Calculated properties

Al$_{4}$Pt in #87, (1 1 0) surface, 13.1 Å slab by DFT (PBEsol) -> avg. NN distance r$_{NN}$ 2.576 Å, film thickness (nucleus to nucleus) 12.53 Å, shortest nearest-neighbor distance 2.533 Å
Cu$_{2}$Zn in #139, (1 0 0) surface, 3.9 Å slab by DFT (PBEsol) -> avg. NN distance r$_{NN}$ 2.487 Å, film thickness (nucleus to nucleus) 2.712 Å, shortest nearest-neighbor distance 2.443 Å
Cl$_{2}$I$_{2}$MnPb in #10, nanosheet, 1 layer thick by PBE+D3(BJ) -> avg. NN distance r$_{NN}$ 2.752 Å, geometric thickness (center to center of the outermost atoms) 3.912 Å, a 4.022 Å, lattice parameter b 7.325 Å
Co$_{4}$Ru in #12, (0 0 1) surface, 5.3 Å slab by DFT (PBEsol) -> avg. NN distance r$_{NN}$ 2.410 Å, film thickness (nucleus to nucleus) 4.077 Å, shortest nearest-neighbor distance 2.405 Å
AgGaSeTe in #156, (11$\bar{2}$0) surface, 3.8 Å slab by DFT (PBEsol) (remark: doubtful: the cells may differ in a second way, such as a distortion that only some of them made, so their differences needn't come from the stated change) -> avg. NN distance r$_{NN}$ 2.500 Å, film thickness (nucleus to nucleus) 3.089 Å, shortest nearest-neighbor distance 2.462 Å
Br$_{6}$CsRbSn in #216, (1 1 0) surface, 7.9 Å slab by DFT (PBE) -> avg. NN distance r$_{NN}$ 2.874 Å, film thickness (nucleus to nucleus) 7.372 Å, shortest nearest-neighbor distance 2.625 Å
AgCu$_{2}$Ni in #11, (0 1 0) surface, 5.3 Å slab by DFT (PBEsol) -> avg. NN distance r$_{NN}$ 2.435 Å, film thickness (nucleus to nucleus) 4.333 Å, shortest nearest-neighbor distance 2.349 Å
clinopyroxene magnesium metagermanate in #15, (0 0 1) surface, 7.6 Å slab by DFT (PBEsol) -> avg. NN distance r$_{NN}$ 1.788 Å, film thickness (nucleus to nucleus) 6.409 Å, shortest nearest-neighbor distance 1.683 Å
CNTi$_{2}$ in #123, (1 1 0) surface, 6.4 Å slab by DFT (PBEsol) -> avg. NN distance r$_{NN}$ 2.075 Å, film thickness (nucleus to nucleus) 4.374 Å, shortest nearest-neighbor distance 2.005 Å
NiPdGe2 in Pmn21, (100) surface, 5.3 Å film by DFT (PBE) -> avg. NN distance r$_{NN}$ 2.386 Å, film thickness (nucleus to nucleus) 3.562 Å, shortest nearest-neighbor distance 2.332 Å
rock-salt indium(III) phosphide, (1 1 0) surface, 5.9 Å slab by DFT (PBE) -> avg. NN distance r$_{NN}$ 2.710 Å, film thickness (nucleus to nucleus) 3.814 Å, shortest nearest-neighbor distance 2.689 Å
Cu (copper), (1 1 0) surface, 6.2 Å slab by DFT (LDA) -> avg. NN distance r$_{NN}$ 2.413 Å, film thickness (nucleus to nucleus) 4.801 Å, shortest nearest-neighbor distance 2.400 Å